Compound	Symmetry	Theory	Result
IrSrAs2	R-3m	DFT (r2SCAN)	free-carrier plasma energy without interband screening 3.72 eV; lowest principal unscreened plasma frequency 2.71 eV; ħω of the lowest plasmon 16.76 eV; α_s (opaque sample) 58 %; daylight transmittance of a 10 nm film 39 %; spectral width of the indefinite-permittivity range 0.00 eV
Zn2Pd9Mg	P4/mmm	DFT (r2SCAN)	free-carrier plasma energy without interband screening 5.30 eV; lowest principal unscreened plasma frequency 5.20 eV; −ε_1/ε_2 at 633 nm 0.42; α_s (opaque sample) 31 %; daylight transmittance of a 10 nm film 24 %; spectral width of the indefinite-permittivity range 0.00 eV
CuBa2Si	Amm2	DFT (r2SCAN)	free-carrier plasma energy without interband screening 3.04 eV; lowest principal unscreened plasma frequency 1.73 eV; ħω of the lowest plasmon 8.79 eV; α_s (opaque sample) 55 %; daylight transmittance of a 10 nm film 31 %; spectral width of the indefinite-permittivity range 0.00 eV
Ga2PdLa6	P-62m	DFT (r2SCAN)	free-carrier plasma energy without interband screening 1.82 eV; ħω of the lowest plasmon 11.20 eV; −ε_1/ε_2 at 633 nm 0.40; α_s (opaque sample) 36 %; daylight transmittance of a 10 nm film 25 %; spectral width of the indefinite-permittivity range 0.00 eV
IrRh3La2Si4	P-4m2	DFT (r2SCAN)	free-carrier plasma energy without interband screening 3.96 eV; lowest principal unscreened plasma frequency 3.32 eV; ħω of the lowest plasmon 15.17 eV; α_s (opaque sample) 47 %; daylight transmittance of a 10 nm film 32 %; spectral width of the indefinite-permittivity range 0.00 eV
Co6MoV	P-6m2	DFT (r2SCAN)	free-carrier plasma energy without interband screening 2.91 eV; lowest principal unscreened plasma frequency 2.69 eV; ħω of the lowest plasmon 12.03 eV; α_s (opaque sample) 32 %; daylight transmittance of a 10 nm film 6 %; spectral width of the indefinite-permittivity range 0.00 eV
CmNi2Pt3	P6/mmm	DFT (r2SCAN)	free-carrier plasma energy without interband screening 4.65 eV; lowest principal unscreened plasma frequency 4.33 eV; −ε_1/ε_2 at 633 nm 0.41; α_s (opaque sample) 34 %; daylight transmittance of a 10 nm film 22 %; spectral width of the indefinite-permittivity range 0.00 eV
Y2ZrRh3	P-3m1	DFT (r2SCAN)	free-carrier plasma energy without interband screening 4.67 eV; lowest principal unscreened plasma frequency 4.52 eV; ħω of the lowest plasmon 11.43 eV; −ε_1/ε_2 at 633 nm 0.13; α_s (opaque sample) 44 %; daylight transmittance of a 10 nm film 37 %
CuPtCa	Imma	DFT (r2SCAN)	free-carrier plasma energy without interband screening 4.04 eV; lowest principal unscreened plasma frequency 3.77 eV; ħω of the lowest plasmon 9.53 eV; −ε_1/ε_2 at 633 nm 0.37; α_s (opaque sample) 39 %; daylight transmittance of a 10 nm film 29 %
Pd6YCa	P-6m2	DFT (r2SCAN)	free-carrier plasma energy without interband screening 3.77 eV; ħω of the lowest plasmon 9.54 eV; α_s (opaque sample) 47 %; daylight transmittance of a 10 nm film 29 %; spectral width of the indefinite-permittivity range 0.00 eV; mean imaginary part of the interband dielectric function from 800 to 2500 nm 26
Cd3Tb	Cmcm	DFT (r2SCAN)	free-carrier plasma energy without interband screening 4.59 eV; lowest principal unscreened plasma frequency 3.92 eV; ħω of the lowest plasmon 10.55 eV; −ε_1/ε_2 at 633 nm 0.51; α_s (opaque sample) 37 %; daylight transmittance of a 10 nm film 31 %
La3Ge4Si2	C2/m	DFT (r2SCAN)	free-carrier plasma energy without interband screening 4.89 eV; lowest principal unscreened plasma frequency 3.37 eV; ħω of the lowest plasmon 13.70 eV; −ε_1/ε_2 at 633 nm 0.62; α_s (opaque sample) 37 %; daylight transmittance of a 10 nm film 28 %
PdRhSr6	Amm2	r²SCAN+rVV10	free-carrier plasma energy without interband screening 2.38 eV; lowest principal unscreened plasma frequency 1.95 eV; ħω of the lowest plasmon 5.90 eV; −ε_1/ε_2 at 633 nm 0.48; α_s (opaque sample) 43 %; daylight transmittance of a 10 nm film 43 %
Ga3CuSc2	Pmm2	DFT (r2SCAN)	free-carrier plasma energy without interband screening 4.55 eV; lowest principal unscreened plasma frequency 3.90 eV; ħω of the lowest plasmon 14.41 eV; −ε_1/ε_2 at 633 nm 0.02; α_s (opaque sample) 45 %; daylight transmittance of a 10 nm film 28 %
LaYCuSi3	Fmmm	DFT (r2SCAN)	free-carrier plasma energy without interband screening 2.74 eV; lowest principal unscreened plasma frequency 2.55 eV; ħω of the lowest plasmon 14.78 eV; α_s (opaque sample) 50 %; daylight transmittance of a 10 nm film 27 %; spectral width of the indefinite-permittivity range 0.00 eV
Ni2CrB4	Immm	DFT (r2SCAN)	free-carrier plasma energy without interband screening 2.70 eV; lowest principal unscreened plasma frequency 2.25 eV; ħω of the lowest plasmon 23.65 eV; α_s (opaque sample) 47 %; daylight transmittance of a 10 nm film 23 %; spectral width of the indefinite-permittivity range 0.00 eV
Ti3AlC2	P63/mmc	DFT (r2SCAN)	free-carrier plasma energy without interband screening 3.32 eV; lowest principal unscreened plasma frequency 1.70 eV; α_s (opaque sample) 49 %; daylight transmittance of a 10 nm film 27 %; mean imaginary part of the interband dielectric function from 800 to 2500 nm 26
Zn6PtSr	P4/mmm	DFT (r2SCAN)	free-carrier plasma energy without interband screening 5.73 eV; lowest principal unscreened plasma frequency 5.04 eV; ħω of the lowest plasmon 11.40 eV; −ε_1/ε_2 at 633 nm 1.3; α_s (opaque sample) 25 %; daylight transmittance of a 10 nm film 31 %
Sn2Ir3Ca	P6/mmm	DFT (r2SCAN)	free-carrier plasma energy without interband screening 5.30 eV; lowest principal unscreened plasma frequency 2.74 eV; ħω of the lowest plasmon 15.19 eV; −ε_1/ε_2 at 633 nm 0.31; α_s (opaque sample) 38 %; daylight transmittance of a 10 nm film 35 %
Co2HfGa	Fm-3m	DFT (r2SCAN)	free-carrier plasma energy without interband screening 3.89 eV; ħω of the lowest plasmon 16.46 eV; α_s (opaque sample) 51 %; daylight transmittance of a 10 nm film 25 %; mean imaginary part of the interband dielectric function from 800 to 2500 nm 15
InCu2BaSe4	I-42m	r²SCAN+rVV10	free-carrier plasma energy without interband screening 2.05 eV; lowest principal unscreened plasma frequency 1.12 eV; ħω of the lowest plasmon 0.90 eV; optical transparency window width ΔE above the plasmon 0.00 eV; α_s (opaque sample) 73 %; daylight transmittance of a 10 nm film 60 %
Rh2SiSb	Pmc2_1	DFT (r2SCAN)	free-carrier plasma energy without interband screening 3.68 eV; lowest principal unscreened plasma frequency 2.67 eV; ħω of the lowest plasmon 19.65 eV; α_s (opaque sample) 52 %; daylight transmittance of a 10 nm film 20 %; spectral width of the indefinite-permittivity range 0.18 eV
ZnSr4Ba	P4/mmm	DFT (r2SCAN)	free-carrier plasma energy without interband screening 2.63 eV; lowest principal unscreened plasma frequency 1.66 eV; ħω of the lowest plasmon 8.06 eV; −ε_1/ε_2 at 633 nm 1.0; α_s (opaque sample) 40 %; daylight transmittance of a 10 nm film 55 %
Mg4Ca	I4/m	DFT (r2SCAN)	free-carrier plasma energy without interband screening 5.43 eV; lowest principal unscreened plasma frequency 5.04 eV; ħω of the lowest plasmon 10.28 eV; −ε_1/ε_2 at 633 nm 2.0; α_s (opaque sample) 18 %; daylight transmittance of a 10 nm film 32 %
AmYN2	R-3m	DFT (r2SCAN)	free-carrier plasma energy without interband screening 2.64 eV; lowest principal unscreened plasma frequency 1.77 eV; ħω of the lowest plasmon 12.75 eV; α_s (opaque sample) 66 %; daylight transmittance of a 10 nm film 56 %; spectral width of the indefinite-permittivity range 0.00 eV
AuCu2Y2	C2/m	DFT (r2SCAN)	free-carrier plasma energy without interband screening 3.64 eV; lowest principal unscreened plasma frequency 2.66 eV; ħω of the lowest plasmon 12.36 eV; −ε_1/ε_2 at 633 nm 0.82; α_s (opaque sample) 35 %; daylight transmittance of a 10 nm film 39 %
Ta2NbC2	C2/c	DFT (r2SCAN)	free-carrier plasma energy without interband screening 4.51 eV; lowest principal unscreened plasma frequency 3.08 eV; ħω of the lowest plasmon 23.56 eV; α_s (opaque sample) 46 %; daylight transmittance of a 10 nm film 22 %; spectral width of the indefinite-permittivity range 0.00 eV
Fe5Ge	P-3m1	DFT (r2SCAN)	free-carrier plasma energy without interband screening 5.20 eV; lowest principal unscreened plasma frequency 4.47 eV; ħω of the lowest plasmon 17.13 eV; −ε_1/ε_2 at 633 nm 0.33; α_s (opaque sample) 39 %; daylight transmittance of a 10 nm film 29 %
Ni2Y3Si4	C2/m	DFT (r2SCAN)	free-carrier plasma energy without interband screening 3.21 eV; lowest principal unscreened plasma frequency 2.26 eV; ħω of the lowest plasmon 15.69 eV; −ε_1/ε_2 at 633 nm 0.05; α_s (opaque sample) 49 %; daylight transmittance of a 10 nm film 42 %
WCo2B4	Immm	DFT (r2SCAN)	free-carrier plasma energy without interband screening 4.04 eV; lowest principal unscreened plasma frequency 3.36 eV; α_s (opaque sample) 43 %; daylight transmittance of a 10 nm film 19 %; spectral width of the indefinite-permittivity range 0.00 eV; mean imaginary part of the interband dielectric function from 800 to 2500 nm 33
Ga4Pt2MgCa	Amm2	DFT (r2SCAN)	free-carrier plasma energy without interband screening 5.31 eV; lowest principal unscreened plasma frequency 4.53 eV; ħω of the lowest plasmon 14.21 eV; −ε_1/ε_2 at 633 nm 0.35; α_s (opaque sample) 36 %; daylight transmittance of a 10 nm film 28 %
Sr2Pd6SiB	R-3m	DFT (r2SCAN)	free-carrier plasma energy without interband screening 3.33 eV; lowest principal unscreened plasma frequency 3.15 eV; ħω of the lowest plasmon 11.32 eV; α_s (opaque sample) 44 %; daylight transmittance of a 10 nm film 29 %; spectral width of the indefinite-permittivity range 0.00 eV